compound	method	remark	work of separation [J/m²]
SrPd5(11-21)/La2O2Te(101)	r2SCAN+rVV10	this method failed a lab check: work of separation	1.50